lithium bismuth oxide (LiBiO$_{2}$) (space group Ibam, no. 72) by hybrid DFT (HSE06) -> calculated monolayer band gap 3.56 eV
CrPTeS3 (space group C2/m) by r2SCAN+rVV10 -> calculated monolayer band gap 1.52 eV, calculated smallest direct gap of the isolated layer 1.54 eV, calculated monolayer bandgap with SOC 1.49 eV
ScZrTe4 (space group P2/m) by r2SCAN+rVV10 -> calculated monolayer band gap 0.00 eV
MgRhF6 (space group C2/m) by hybrid DFT (HSE06) -> calculated monolayer band gap 2.31 eV